DFT results

When Mg on Si's site next to interstitial H in 4H-SiC (P63mc) (4H polytype, charge +1, spin 1, on the quasi-cubic site of Si, about Cs symmetry, nucleus: Si with 4 C at 1.85 to 1.90 Å, 3.74 Å from the atom with the most spin) is calculated with HSE06 (remark: the isotropic part lacks core polarization), the ²⁹Si isotropic hf coupling (A_xx + A_yy + A_zz)/3 is 10.5 MHz and the axial component b of the ²⁹Si hyperfine tensor (A∥ = a + 2b) is 0.17 MHz.
When interstitial Os in diamond cubic Si (Fd-3m) (charge +1, spin 1/2, about D2d symmetry, nucleus: Si with 4 Si at 2.36 to 2.38 Å and 1 Os at 2.75 Å, 2.75 Å from the atom with the most spin, mean of 2 alike) is calculated with PBEsol on HSE06 geometries (remark: sensitive to the k-mesh; rough, as it's sensitive to the k-mesh; the isotropic part lacks core polarization), the ²⁹Si isotropic hf coupling (A_xx + A_yy + A_zz)/3 is 4.72 MHz and the axial component b of the ²⁹Si hyperfine tensor (A∥ = a + 2b) is -1.59 MHz.
When Y_{Si} in beta-Si3N4 (charge 0, spin 1/2, about Cs symmetry, nucleus: Si with 4 N at 1.70 to 1.73 Å, 1.73 Å from the atom with the most spin) is calculated with r²SCAN on HSE06 geometries (remark: the isotropic part lacks core polarization), the ²⁹Si isotropic hf coupling (A_xx + A_yy + A_zz)/3 is 22.6 MHz and the axial component b of the ²⁹Si hyperfine tensor (A∥ = a + 2b) is 0.39 MHz.
When C on Si's site next to a vacancy of O in α-quartz SiO2 (P3221) (charge -1, spin 1/2, about C1 symmetry, nucleus: Si with 3 O at 1.61 to 1.65 Å and 1 C at 1.87 Å, 1.87 Å from the atom with the most spin) is calculated with DD-PBE0 on HSE06 geometries (remark: the isotropic part lacks core polarization), the ²⁹Si isotropic hf coupling (A_xx + A_yy + A_zz)/3 is 77.6 MHz and the axial component b of the ²⁹Si hyperfine tensor (A∥ = a + 2b) is -5.47 MHz.